Simulation summary

Calculations on a Ga atom (neighbours O at 1.81, 1.83 and 1.89 Å; H at 1.67 Å; nearest metal Zn at 3.01 Å; 1.67 Å from the defect) at an O vacancy holding two H (charge +2; as one H on metal and a hydroxyl; the missing O was bonded to 2 In and 1 Ga; nearest metals Ga at 1.9 Å, In at 2.0 Å, In at 2.3 Å, Ga at 3.3 Å and Zn at 3.6 Å) in a-InGaZnO4 cooled at a rate of 3 × 10¹² K/s with LAK ΔSCF on r²SCAN geometries (remark: not checked against measurements; a learned potential made the glass; without the cell's charged background, about 0.2 eV higher per unit of positive charge) yield a Ga 2p XPS binding energy shift vs. the mean over Ga atoms in the defect-free film of 0.19 eV.